Calculated properties

According to DFT-HSE06, Mn2CoPt2Ni in P4mm (remark: not the ground state; doubtful: the cell isn't fully relaxed) has a calculated band gap of 0.0 eV.